crystal; space group; method; shortest distance from Si to its first shell of neighbours [Å]; longest distance from Si to its first shell of neighbours [Å]
PdRuSi2; P21/m, #11; DFT-PBE; 2.414; 3.122